Calculated properties

Task: estimate the r2SCAN result for Sb on Si's site near the interface of SiO2 on Si(001) (model 3) (layer: amorphous SiO<sub>2</sub>, distance from interface 2: 1.2 Å, bonded atoms: 4 O) (remark: one site in one model; shallow levels aren't counted; includes a wider rearrangement of the stack).
Answer: stable charge state q for E<sub>F</sub> = E<sub>V</sub> (Si) 1 e and stable defect charge at the n-type limit of the Si gap (E<sub>F</sub> = E<sub>CBM</sub>) -1 e

Task: estimate the r2SCAN result for N vacancy close to the Si(001)/Si<sub>3</sub>N<sub>4</sub> interface (3.7 Å from interface 1 on the amorphous Si<sub>3</sub>N<sub>4</sub> side) (remark: one site in one model; shallow levels aren't counted).
Answer: stable charge state q for E<sub>F</sub> = E<sub>V</sub> (Si) 1 e and stable defect charge at the n-type limit of the Si gap (E<sub>F</sub> = E<sub>CBM</sub>) -1 e